Calculated properties

When a Si atom (bonded to 4 O at 1.57 to 1.65 Å; 3.3 Å from the defect's centre; 0.8 Å into the amorphous SiO2 from the interface) at interstitial H (charge -1; 0.5 Å into the amorphous SiO2 from the interface) in a stack of HfO2 on SiO2 (both amorphous) is calculated with HSE06 hybrid DFT (remark: one small model of the interface; includes a wider rearrangement of the stack), the intrinsic-atomic-orbital (IAO) charge of Si (ground state) is 1.77 e.

When a Si atom (bonded to 4 O at 1.62 to 1.64 Å; 5.2 Å into the amorphous SiO2 from the interface) in a stack of Hf0.5Zr0.5O2 on SiO2 (both amorphous) is calculated with HSE06 hybrid DFT (remark: one small model of the interface), the intrinsic-atomic-orbital (IAO) charge of Si (ground state) is 1.84 e.